Q: What does vdW-DF-C09 give for hexagonal WRu (P-6m2, No. 187) (remark: without LO-TO splitting)?
A: The highest optical phonon frequency at Γ is 175 1/cm.

Task: estimate the MACE-MPA-0 (machine-learned potential) result for NbTiCN (P3m1).
Answer: lowest zone-center optical phonon frequency (negative if imaginary) 119.1 1/cm

Q: What does rev-vdW-DF2 give for tetragonal CsScBr<sub>2</sub>Cl (P4/mmm, No. 123) (+1.5% isotropic strain within the (110) plane)?
A: The mean atomic volume is 30.4 A^3/atom.

Q: What does rev-vdW-DF2 give for tetragonal PbSnO<sub>3</sub> (lead metastannate) (P4mm, No. 99) (remark: doubtful)?
A: The hole effective mass (harmonic mean over directions) is 1.732 mₑ.

Task: estimate the r2SCAN meta-GGA result for rock-salt NaCl (remark: doubtful).
Answer: avg. NN distance r<sub>NN</sub> 2.790 Å

Task: estimate the PBE+D3(BJ) result for RbLuAsI (R3m).
Answer: hole effective mass (harmonic mean over directions) 0.779 mₑ, G<sub>VRH</sub> 17.91 GPa, Young's modulus (Voigt–Reuss–Hill average) 45.06 GPa, elastic stiffness constant C<sub>11</sub> 58.61 GPa and elastic stiffness constant C<sub>12</sub> 19.06 GPa

Task: estimate the DFT (PBE) result for MnZnCo4S8 (F-43m) (remark: doubtful: the gap is so narrow that the bands may be inverted).
Answer: m<sub>e</sub>* 0.57 mₑ

Task: estimate the DFT (PBEsol) result for tetragonal HfZrO<sub>4</sub> (hafnium zirconate) (I4<sub>1</sub>/a, No. 88).
Answer: relative energy vs. the Pc polymorph 17.38 meV/atom